Computed values

According to DFT (r2SCAN), substitutional Na on the Ca site (Na_Ca) in CaMgZn4As4 (P2/m, #10) (1 in every 4 substituted) has a substitution energy of 1.85 eV.
At the r²SCAN+rVV10 level, substitutional Zn on the Ir site (Zn_Ir) in RuIr2NiSi8 (Cmmm, #65) (1 in every 4 substituted) shows a density of states within about 0.4 eV of the Fermi level of 0.254 states/eV per atom.